Simulation summary

C2NbSi (space group P3m1) / DFT-PBE (remark: doubtful: it includes the strain energy of another functional's geometry) / formation energy: 0.03 eV per atom
ordered Sn0.6Si0.35Ge0.05 (space group Pm) / DFT-r2SCAN / formation energy: 0.13 eV per atom
B6La (space group Pm-3m) / DFT-PBE (remark: doubtful: it includes the strain energy of another functional's geometry) / formation energy: -0.53 eV per atom; vs lab value: formation enthalpy -400 kJ/mol (cubic hexaboride)
CGe4Si3 (space group Cm) / PET-OMat-S (machine-learned potential) / formation energy: 0.26 eV per atom